DFT results

| crystal | symmetry | case | functional | remark | result |
|---|---|---|---|---|---|
| β-ZrF4(100) bearing one additional ZrF4 unit | - | reaction Zr(HCOO)3* + F* → ZrF(HCOO)3(g) at the added Zr atom (originally bonded to 6 F), 1.54 nm² cell | HSE06-D3(BJ)//r²SCAN+rVV10 | not checked against measurements | desorption energy of the etch product 3.22 eV |
| dissociation equilibrium [Hg(C2H7NO)(H2O)3]²⁺ ⇄ H⁺ + [Hg(C2H7NO)(OH)]⁺ + 2 H2O in aqueous medium | - | ligand, in any protonation state: ethanolamine | ωB97M-V/SMD//B3LYP-D4 with no outer waters and a literature proton hydration energy | this method missed its lab check; the method's mean absolute error on like measurements is 4.1 log units | pKa at 25 °C -4.8; standard Gibbs energy of reaction at 25 °C -27.5 kJ/mol |
| the reaction RuCl2(CO)3* → RuCl2(CO)2* + CO* on Ru/Si-terminated CsCl-type RuSi(110) precovered with 4.1 I per nm² | - | 0.97 nm² cell | optB88-vdW//rev-vdW-DF2 | the same calculation in rev-vdW-DF2 missed its lab check on clean surfaces' barriers; it binds differently on the clean surface | energy of the transition state less that on the clean surface, both relative to the gas 2.29 eV |
| added Sb atom in a-NbN | - | relaxed from the largest voids, mean over sites | PBEsol on r²SCAN geometries | not checked against measurements; a learned potential made the glass; an estimate, as the glass settled further at some sites; the glass settled further at some sites | solution energy (against bulk Sb) 1.27 eV |
| the gas-phase protolysis Sn(OH)2Cl2 + H2O → Sn(OH)3Cl + HCl | - | - | PW6B95-D3(BJ)//ωB97X-D3(BJ) | - | reaction enthalpy at 298 K 58.5 kJ/mol |
| β-N4Si3 | - | substitutional Ti on the Si site paired with a Si antisite on the N site, charge +3, spin 1, on the N site with 3 Si at a mean 1.74 Å, about Cs symmetry, nucleus: Si with 4 N at 1.67 to 1.88 Å and 1 Si at 2.50 Å, 2.95 Å from the atom with the most spin | PBEsol on HSE06 geometries | - | net spin on the atom (in its Voronoi cell) 0.005 electrons |
| amorphous In-Ga-Zn oxide (In:Ga:Zn = 3:2:1) | - | hydroxyl's O at interstitial H (charge +1) | r²SCAN with half a core hole | such values missed their lab check; a learned potential made the glass; some sites include a lasting rearrangement of the glass | shift of the onset of the O K-edge absorption (relative to the same atom without the defect, mean over the 8 sites where it's bonded to 2 In and 1 Ga) 2.15 eV; shift of the onset of the O K-edge absorption (relative to the same atom without the defect, mean over the 4 sites where it's bonded to 2 In and 1 Zn) 1.88 eV; shift of the onset of the O K-edge absorption (relative to the same atom without the defect, mean over the 5 sites where it's bonded to 1 In and 1 Ga) 1.91 eV; shift of the centroid of the O K-edge absorption (relative to the same atom without the defect, mean over 32 sites) 1.37 eV; shift of the centroid of the O K-edge absorption (relative to the same atom without the defect, lowest of 32 sites) 0.80 eV; shift of the centroid of the O K-edge absorption (relative to the same atom without the defect, highest of 32 sites) 1.94 eV |
| O4SiZr | No. 141 | substitutional N on the O site paired with substitutional N on the O site, charge +1, spin 1/2, about C1 symmetry, nucleus: N with 1 N at 1.36 Å, 1 Si at 1.77 Å and 2 Zr at 2.25 to 2.43 Å, part of the defect, 1.36 Å from the atom with the most spin | PBEsol on HSE06 geometries | a lower, rearranged state exists | isotropic ¹⁴N hyperfine coupling a 11.3 MHz; axial ¹⁴N hyperfine coupling b (A∥ = a + 2b) 12.9 MHz; quadrupole coupling eQVzz/h of ¹⁴N 3.71 MHz; net spin on the atom (in its Voronoi cell) 0.257 electrons |